DFT results

| Crystal | Space group | Case | Functional | Result |
|---|---|---|---|---|
| Si$_4$Ge$_3$C | P$\bar{4}$3m, no. 215 | ε_[111] = +1%, uniaxial | SCAN | calculated energy gap 0.00 eV |
| Li2RhGaO4 | P-3m1 | on the lattice of Li2RhScO4 | WC | calculated lowest direct band-gap energy E$_{dir}$ 0.285 eV |
| Ti$_2$HfBa$_3$O$_9$ | P4/mmm, no. 123 | - | hybrid DFT (HSE06) | calculated energy gap 3.14 eV |
| ordered Ga$_{0.2}$Al$_{0.8}$As | Cm, no. 8 | ε_[001] = -3%, uniaxial | mBJ | direction-averaged hole mass m$_h$ (harmonic mean) 0.297 m_0 |